Computed values

Rh(EtCp)(CO)2 adsorbed on Rh(111) precovered with 5.7 NH per nm², 1.57 nm² cell | rev-vdW-DF2 | shortest bond from adsorbate Rh to surface Rh: 2.70 Å | shortest C-Rh distance (adsorbate C, surface Rh): 1.94 Å | longest C-C bond length in the adsorbate: 1.53 Å | maximum Rh-C bond length within the adsorbate: 2.33 Å | r(C–O) within the adsorbate: 1.19 Å